Compound	Space group	Theory	Result
B1 Hf1 Ir1 Ru2	#123	r2SCAN	⟨q_Bader⟩(Hf) 1.88 e; ⟨q_Bader⟩(Ru) -0.40 e; ⟨q_Bader⟩(Ir) -0.97 e; ⟨q_Bader⟩(B) -0.12 e
K4 S14 Ti3	#15	r2SCAN	⟨q_Bader⟩(K) 0.85 e; ⟨q_Bader⟩(Ti) 1.79 e; ⟨q_Bader⟩(S) -0.63 e
H2 Rb3 Sb1	#2	r2SCAN+rVV10	⟨q_Bader⟩(Rb) 0.74 e; ⟨q_Bader⟩(Sb) -1.02 e; ⟨q_Bader⟩(H) -0.60 e
titanium(IV) fluoride	#14	r2SCAN+rVV10	⟨q_Bader⟩(Ti) 2.52 e; ⟨q_Bader⟩(F) -0.63 e
CoPt3O8	R-3m	r2SCAN+rVV10	⟨q_Bader⟩(Co) 1.61 e; ⟨q_Bader⟩(Pt) 1.63 e; ⟨q_Bader⟩(O) -0.81 e
Ag2 Mg2 Sc1	#65	r2SCAN	⟨q_Bader⟩(Sc) 1.54 e; ⟨q_Bader⟩(Mg) 1.00 e; ⟨q_Bader⟩(Ag) -1.77 e
Ge1 Rh1 Ti1	#46	r2SCAN	⟨q_Bader⟩(Ti) 1.45 e; ⟨q_Bader⟩(Rh) -0.88 e; ⟨q_Bader⟩(Ge) -0.57 e
As1 Co1 In1	#31	r2SCAN	⟨q_Bader⟩(Co) -0.22 e; ⟨q_Bader⟩(In) 0.41 e; ⟨q_Bader⟩(As) -0.19 e
CaMgIn	I4/mmm	r2SCAN	⟨q_Bader⟩(Ca) 1.34 e; ⟨q_Bader⟩(Mg) 1.18 e; ⟨q_Bader⟩(In) -2.52 e
Al3 Au2 Ni1 Sc1 Zr2	#38	r2SCAN	⟨q_Bader⟩(Sc) 1.63 e; ⟨q_Bader⟩(Zr) 1.62 e; ⟨q_Bader⟩(Ni) -2.93 e; ⟨q_Bader⟩(Au) -2.76 e; ⟨q_Bader⟩(Al) 1.20 e
Si3 Sr2 Zn5	#99	r2SCAN	⟨q_Bader⟩(Sr) 1.36 e; ⟨q_Bader⟩(Zn) -0.06 e; ⟨q_Bader⟩(Si) -0.80 e
Co1 Ni1 P1	#62	r2SCAN	⟨q_Bader⟩(Co) 0.34 e; ⟨q_Bader⟩(Ni) 0.09 e; ⟨q_Bader⟩(P) -0.43 e
Ni2Pt8Ge	C2/m	r2SCAN	⟨q_Bader⟩(Ni) 0.54 e; ⟨q_Bader⟩(Pt) -0.23 e; ⟨q_Bader⟩(Ge) 0.80 e
C1 Ce6 Mg23	#225	r2SCAN	⟨q_Bader⟩(Ce) 1.09 e; ⟨q_Bader⟩(Mg) -0.17 e; ⟨q_Bader⟩(C) -2.05 e
Au1 La1 O2	#71	r2SCAN	⟨q_Bader⟩(La) 2.13 e; ⟨q_Bader⟩(Au) 0.30 e; ⟨q_Bader⟩(O) -1.22 e
Ag1 Na1 Po1	#129	r2SCAN+rVV10	⟨q_Bader⟩(Na) 0.83 e; ⟨q_Bader⟩(Ag) 0.00 e; ⟨q_Bader⟩(Po) -0.83 e
La3 Sc2 Zn3	#71	r2SCAN	⟨q_Bader⟩(La) 0.98 e; ⟨q_Bader⟩(Sc) 0.67 e; ⟨q_Bader⟩(Zn) -1.43 e
Pt6Zn2B	Fm-3m	r2SCAN	⟨q_Bader⟩(Pt) -0.36 e; ⟨q_Bader⟩(Zn) 0.80 e; ⟨q_Bader⟩(B) 0.55 e
Sr2CrZrO6	I4/m	r2SCAN+U	⟨q_Bader⟩(Sr) 1.62 e; ⟨q_Bader⟩(Cr) 2.12 e; ⟨q_Bader⟩(Zr) 2.60 e; ⟨q_Bader⟩(O) -1.33 e
Ca1 Cu3 O13 P3	#11	r2SCAN	⟨q_Bader⟩(Ca) 1.69 e; ⟨q_Bader⟩(Cu) 1.45 e; ⟨q_Bader⟩(P) 3.86 e; ⟨q_Bader⟩(O) -1.36 e
Mo8 Ta1 W2	#12	r2SCAN	⟨q_Bader⟩(Ta) 0.66 e; ⟨q_Bader⟩(W) -0.15 e; ⟨q_Bader⟩(Mo) -0.05 e
Ga1 Ni9 Zr2	#123	r2SCAN	⟨q_Bader⟩(Zr) 1.57 e; ⟨q_Bader⟩(Ni) -0.40 e; ⟨q_Bader⟩(Ga) 0.43 e
Br3 Ga1 Li1	#11	r2SCAN+rVV10	⟨q_Bader⟩(Li) 0.91 e; ⟨q_Bader⟩(Ga) 0.99 e; ⟨q_Bader⟩(Br) -0.63 e
Sr2CuHfS5	Cmc21	r2SCAN	⟨q_Bader⟩(Sr) 1.54 e; ⟨q_Bader⟩(Cu) 0.59 e; ⟨q_Bader⟩(Hf) 2.26 e; ⟨q_Bader⟩(S) -1.19 e